[PBE] RbKCd2F6 (space group Fm-3m): B0 = 55 GPa
[r2SCAN] rocksalt silver bromide (space group Fm-3m, #225): B0 = 46 GPa; vs experiment: bulk modulus = 40.6 GPa (rock salt, single crystal, from stiffness constants)
[EAM (force field)] Fe3Co3PtNi5 (space group Pm, #6): B0 = 170 GPa
[PET-OMat-S (machine-learned potential)] Ta2TiVO8 (space group Imm2, #44): B0 = 194 GPa